## Sc3RhAl3Si2 (space group P-62m)
HSE06 hybrid DFT results
near-Fermi-level density of states (DOS, window half-width ≈ 0.4 eV): 0.260 states/eV per atom

## Hf3MgN4 (space group Pm-3m, no. 221), neutral N vacancy (V_{N}) (next to 6 Hf), simulation box of 32 atoms
r2SCAN meta-GGA results
near-Fermi-level density of states (DOS, window half-width ≈ 0.4 eV): 0.180 states/eV per atom

## Au5Pt5Ba2 (space group Pmmm, no. 47), substitutional Cu impurity at the Au site (Cu_{Au}) (6-fold site), 1 in every 10 substituted
r2SCAN meta-GGA results
near-Fermi-level density of states (DOS, window half-width ≈ 0.4 eV): 0.422 states/eV per atom

## Ni2PtSc3 (space group P4/mmm, no. 123), substitutional Lu impurity at the Sc site (Lu_{Sc}) (8-fold site), 1 in every 12 substituted
mBEEF results
near-Fermi-level density of states (DOS, window half-width ≈ 0.4 eV): 0.619 states/eV per atom

## HgYb (space group Pm-3m, no. 221)
r2SCAN meta-GGA results
remark: doubtful: the average over energy may be far from the value at the Fermi level itself, and can even change the other way
near-Fermi-level density of states (DOS, window half-width ≈ 0.4 eV): 4.947 states/eV per atom

## Ga2AgAu7Sb2 (space group I4/mmm, no. 139), neutral Au vacancy (V_{Au}) (10-fold site), simulation box of 24 atoms
HISS results
near-Fermi-level density of states (DOS, window half-width ≈ 0.4 eV): 0.317 states/eV per atom

## ThCr2Si2-type Ru2BaAs2, neutral Ru antisite on the As site (Ru_{As}), simulation box of 25 atoms
optB88-vdW results
near-Fermi-level density of states (DOS, window half-width ≈ 0.4 eV): 0.728 states/eV per atom

## PtNb2Ti (space group P42/mmc, no. 131), substitutional Sc impurity at the Ti site (Sc_{Ti}), 1 in every 8 substituted
r²SCAN+SOC results
near-Fermi-level density of states (DOS, window half-width ≈ 0.4 eV): 0.788 states/eV per atom

## TiW2Si2C5 (space group R3m, no. 160), neutral Si vacancy (V_{Si}) (site 2 of 2), simulation box of 40 atoms
r²SCAN+D3(BJ)-ATM results
near-Fermi-level density of states (DOS, window half-width ≈ 0.4 eV): 0.321 states/eV per atom

## PtTe (space group R-3m, no. 166), substitutional Mg impurity at the Pt site (Mg_{Pt}), 12.5% Mg-doped
r²SCAN+rVV10 results
near-Fermi-level density of states (DOS, window half-width ≈ 0.4 eV): 0.478 states/eV per atom

## Sn2CuSeS3 (space group R-3m, no. 166), neutral Cu vacancy (V_{Cu}), simulation box of 28 atoms
HSE12s results
near-Fermi-level density of states (DOS, window half-width ≈ 0.4 eV): 0.266 states/eV per atom

## Sn3Si4C3 (space group P1, no. 1), neutral C vacancy (V_{C}) (site 3 of 3), simulation box of 30 atoms
r2SCAN meta-GGA results
near-Fermi-level density of states (DOS, window half-width ≈ 0.4 eV): 0.241 states/eV per atom

## Sr5MgZn2 (space group Fmmm), neutral Mg vacancy, 32-atom cell
r2SCAN meta-GGA results
near-Fermi-level density of states (DOS, window half-width ≈ 0.4 eV): 1.058 states/eV per atom

## AlIr3V2 (space group P4/mmm, no. 123), substitutional Ga impurity at the Al site (Ga_{Al}), 1 in every 4 substituted
HSE06 hybrid DFT results
near-Fermi-level density of states (DOS, window half-width ≈ 0.4 eV): 0.568 states/eV per atom

## Ga3In3N4As2 (space group P3m1, no. 156)
DFT-LDA results
near-Fermi-level density of states (DOS, window half-width ≈ 0.4 eV): 0.153 states/eV per atom

## HfZrAsP (space group R3m)
HSE06 hybrid DFT results
near-Fermi-level density of states (DOS, window half-width ≈ 0.4 eV): 0.134 states/eV per atom

## RhNiZn2 (space group P4/mmm), neutral Zn-on-Rh antisite, 32-atom cell
HSE06 hybrid DFT results
near-Fermi-level density of states (DOS, window half-width ≈ 0.4 eV): 0.198 states/eV per atom

## Ga4Pt4La3 (space group C2/m, no. 12), substitutional Zn impurity at the Pt site (Zn_{Pt}) (6-fold site), 1 in every 12 substituted
GGA-PBEsol results
near-Fermi-level density of states (DOS, window half-width ≈ 0.4 eV): 0.497 states/eV per atom

## TiZr2Hf4N7 (space group R3m, no. 160), substitutional C impurity at the N site (C_{N}) (site 4 of 7), 14.3% C-doped
mTASK results
near-Fermi-level density of states (DOS, window half-width ≈ 0.4 eV): 0.276 states/eV per atom

## BiSr4P2 (space group I-42d, no. 122), substitutional Ba impurity at the Sr site (Ba_{Sr}), 1 in every 16 substituted
HISS results
near-Fermi-level density of states (DOS, window half-width ≈ 0.4 eV): 0.597 states/eV per atom

## Al2LaSr2Ge4 (space group C2/m, no. 12)
SCAN results
near-Fermi-level density of states (DOS, window half-width ≈ 0.4 eV): 0.371 states/eV per atom

## GaZn7Ag3Sr3 (space group P-1, no. 2), middle impurity pair
r2SCAN meta-GGA results
near-Fermi-level density of states (DOS, window half-width ≈ 0.4 eV): 0.418 states/eV per atom
pair binding energy (negative = bound): 0.013 eV

## Zr12HfMg3 (space group P4/mmm, no. 123)
r²SCAN-L results
near-Fermi-level density of states (DOS, window half-width ≈ 0.4 eV): 1.129 states/eV per atom

## InCu4La (space group Cmmm, no. 65)
r2SCAN meta-GGA results
near-Fermi-level density of states (DOS, window half-width ≈ 0.4 eV): 0.509 states/eV per atom